Computed values

With r²SCAN+rVV10 with HSE06 band edges, we obtain for indium replacing cadmium in cadmium telluride (with the pure elements as reservoirs) (remark: not checked against measurements) a formation energy ΔE$_{f}$ with the Fermi level at the center of the bandgap of 0.11 eV and a lowest-formation-energy charge state at midgap of 1 e.

Calculations on a polar orthorhombic Hf$_{0.5}$Zr$_{0.5}$O$_{2}$(111) thin film (space group Pca2_1) with platinum (111) top and bottom electrodes shorted together (6 cation planes thick, ordered alloy, fcc Pt strained to fit the film, abrupt single-domain model, polarization counted from cubic fluorite, with Si in place of all the outermost cations at its top interface, polarized toward the top interface, at the interface that the polarization points toward) with r²SCAN+rVV10 (remark: not checked against measurements; an electrode reconstructed; the film reconstructed here) yield an interface distance d from the film's terminal cations to the electrode's first atomic layer of 2.70 Å, an electrode rumpling (first atomic layer) of 0.40 Å, an areal Bader charge density of the nearer half of the electrode of -1.23 e/nm², an average net Bader charge of the outermost O in the film of -1.46 e and a greatest out-of-plane protrusion of the film's O atoms past its interfacial cation layer of 1.08 Å.

With r²SCAN+rVV10, we obtain for the band of the C-H stretch of CH3 bonded to three Mo (one mode per cell) at the reacting site after the step GaMe3 → GaMe2* + Me* on clean Mo(110) surface (1.1 nm² cell) (remark: not checked against measurements; the product may have lower forms) an infrared band strength per cell for out-of-plane polarisation of 0.1 km/mol.

With r²SCAN on r²SCAN+rVV10 geometries, we obtain for a Cl atom (bonded to Si, and to Zr of the surface; accepting an H bond from O) of intact adsorbed SiH2Cl2 on hydroxylated monoclinic ZrO2(-111), with 4.5 bridging OH per nm² (coverage 0.75 per nm²) (remark: at best metastable, as a reacted form is lower; a bond of the surface opens) a Bader charge on Cl in the ground state of -0.74 e, a net Bader charge of the core-ionized chlorine atom, core-hole charge included of -0.01 e and a number of electrons gained by the adsorbate on core-hole formation from Bader analysis, which overestimates the charge transfer of 0.21.

With PBEsol, we obtain for Si diffusion along the Ru(0001)/Ti-terminated TiN(111) coincidence interface (matched at 16:13 surface cells, rotated by 13.9°, TiN strained by 0.3% and 0.3%) (remark: the same calculation in r2SCAN missed its lab check; an idealized interface) an E$_{m}$(Si_Ru–V_Ru) along [2-1-10] of 2.14 eV and an E$_{m}$(Si_Ru–V_Ru) along [01-10] of 2.14 eV.

With r²SCAN+rVV10, we obtain for a shorted parallel-plate capacitor made of (0001)-oriented WZ ZnO and (111)-oriented, carbon-terminated TiC electrodes (8 cation planes thick, rock-salt TiC strained to fit the film, abrupt single-domain model, at the interface that the polarization points toward) (remark: not checked against measurements; the electrode is strained by up to 5.7%; an electrode reconstructed) an interface distance d from the film's terminal cations to the electrode's first atomic layer of 2.03 Å, an electrode rumpling (first atomic layer) of 0.00 Å, an areal Bader charge density of the nearer half of the electrode of -1.95 e/nm², an average net Bader charge of the outermost O in the film of -1.27 e and a greatest out-of-plane protrusion of the film's O atoms past its interfacial cation layer of -0.67 Å.

With r2SCAN, we obtain for an O atom (bonded to 3 In and 1 Zn at 1.99 to 2.40 Å) in amorphous In-Zn-O with In:Zn = 1:2 (defect-free, quenched sample 5) (remark: such values missed their lab check; a learned potential made the glass) a C_Q(¹⁷O) of -1.92 MHz and an electric field gradient asymmetry parameter of 0.45.

With ωB97M-V/SMD//B3LYP-D4, we obtain for Si-N bond breaking by H$_{2}$PO$_{4}$⁻(aq) in SiCN modeled as a Si(CH$_{3}$)$_{2}$(NH$_{2}$)-NHSiH$_{3}$ cluster (3 further explicit waters, etchant at 1 mol/L, associative path) (remark: this method missed its lab check; ωB97M-V's Si-N barriers are far below those from measured etch rates) a largest free energy barrier at 25 °C measured from the reactants or any preceding minimum of 40.3 kJ mol⁻¹, a log10 of the Eyring rate constant per bond (s⁻¹) at 25 °C and 1 M etchant of 5.7 and a log_10 of the per-bond second-order Eyring rate constant (M⁻¹ s⁻¹) at 25 °C in the dilute limit of 5.7.